DFT results

| crystal | space group | functional | median photon energy of the optical transitions [eV] |
|---|---|---|---|
| CdMg3Se4 | Pmm2 | HLE17 | 6.857 |
| BaBi2PdO5 | P4/mbm | rSCAN | 4.923 |
| In2F3 | C2/m | r²SCAN | 4.639 |
| CsRb2CdF5 | Immm | GGA-PBEsol | 13.47 |